Simulation summary

[HISS] N_O near the SiO2/Al0.25Ga0.75N heterointerface on the polar faces, 2.5 Å into the amorphous SiO2 from interface 2, the N face, (000-1), of Al0.25Ga0.75N against SiO2, at a site bonded to 2 Si, Fermi level at the VBM of Al0.25Ga0.75N, against N2 molecules and O2 molecules (remark: one site in one model; includes a wider rearrangement of the stack; not converged with the cell's size; not checked against measurements): E^f (q = +2) = 2.14 eV
[DD-PBE0] a-In-Si-O (In:Si = 5:1) containing an H_i defect, site average, EF at the conduction-band edge, referenced to ½H2 (remark: a learned potential made the glass; not checked against measurements; some of its traps are shallow in r2SCAN, and may ionise in a larger cell): defect formation energy E^f[X^q] for q = -1 = 0.08 eV
[rev-vdW-DF2] CH3CH(CH3)NC(C)NCH(CH3)CH3 adsorbed on the Co/Si-terminated CoSi2(110) surface (remark: this method missed its lab check): ΔEf (vs. CH4(g), NH3(g), H2(g)) = 6.08 eV
[optB88-vdW//rev-vdW-DF2] atomic Al adsorbed on Al-terminated D023-ZrAl3(110) (remark: the same calculation in rev-vdW-DF2 missed its lab check): ΔE_form vs. Al(s) = 0.00 eV
[rev-vdW-DF2] NiCl adsorbed on Ni/Si-terminated NiSi(111) precovered with 5.2 CH3 per nm², 1.16 nm² cell (remark: this method missed its lab check on clean surfaces): formation energy relative to Ni(s), HCl(g) and H2(g) = -1.15 eV, adsorption energy penalty vs. the clean surface (positive = weaker binding) = 0.76 eV
[RPBE//rev-vdW-DF2] NH2 on the (111) surface of iridium precovered with 6.8 CN species per nm², 1.03 nm² surface supercell (remark: the same calculation in rev-vdW-DF2 missed its lab check on clean surfaces; the search may have missed a lower arrangement of the layer): formation energy relative to NH3(g) and H2(g) = 0.18 eV, adsorption energy penalty vs. the clean surface (positive = weaker binding) = 0.10 eV
[r²SCAN+rVV10//rev-vdW-DF2] atomic Si adsorbed on Si-terminated Mo3Si(110) precovered with 8.9 C per nm², 1.35 nm² surface supercell (remark: the same calculation in rev-vdW-DF2 missed its lab check on clean surfaces; the surface itself rearranges; the layer rearranges into a higher form than its reference, and a lower one may exist; an adsorbed atom has sunk below the surface; an adsorbed state may be short-lived; may include a further rebuilding of the surface): formation energy relative to SiH4(g) and H2(g) = 0.34 eV, adsorption energy penalty vs. the clean surface (positive = weaker binding) = 0.86 eV
[r2SCAN meta-GGA] interstitial H near the a-HfO2/a-SiO2 interface, depth of 3.4 Å in amorphous SiO2 from interface 1, 1 O neighbor(s) in charge state +1, 1 Si neighbor(s) in charge state -1, EF = E_VBM of a-HfO2, referenced to molecular H2 (remark: one site in one model; not checked against measurements): E^f (q = +1) = -1.62 eV, E^f (q = 0) = 2.66 eV, E^f (q = -1) = 4.02 eV
[r2SCAN meta-GGA] V_N near the interface of coherently strained Al0.5Ga0.5N on GaN(0001), 0.9 Å into the GaN from interface 2, the N face, (000-1), of GaN against Al0.5Ga0.5N, at a site bonded to 1 Al + 3 Ga, Fermi level at the VBM of GaN, against N2 molecules (remark: one site in one model; not checked against measurements): E^f (q = +3) = 2.23 eV, E^f (q = +2) = 2.28 eV, E^f (q = +1) = 2.20 eV, E^f (q = 0) = 4.74 eV, E^f (q = -1) = 7.53 eV
[HISS] interstitial oxygen close to the interface between HfO2 and GaN(0001), 4.4 Å into the amorphous HfO2 from interface 2, the N face, (000-1), of GaN against HfO2, bonded to 3 Hf + 1 O at charge 0, bonded to 4 Hf at charge -2, Fermi level at the VBM of GaN, against O2 molecules (remark: one site in one model; includes a wider rearrangement of the stack; not converged with the cell's size; not checked against measurements): E^f (q = 0) = 0.32 eV
[HISS] V_O defect in the interface region of a-La2O3 on a-SiO2, site in the amorphous SiO2 film, 3.3 Å off interface 1, CN = 2 (Si), electron chemical potential at the a-La2O3 VBM, with respect to O2 molecules (remark: one site in one model; not converged with the cell's size; not checked against measurements): E^f (q = -2) = 15.25 eV
[HSE06 hybrid DFT] interstitial O in amorphous In-Zn oxide (In:Zn = 2:1), at a site where it rests at charge 0 as a peroxide ion, with O bonded to In at 2.16 Å, In at 2.36 Å, In at 2.43 Å, In at 2.57 Å, and O bonded to In at 2.20 Å, In at 2.31 Å, Fermi level at the conduction band minimum, against ½O2 (remark: a learned potential made the glass; not checked against measurements, and a related check on crystals missed; one site in one model; includes a lasting rearrangement of the glass): defect formation energy E^f[X^q] for q = 0 = 0.94 eV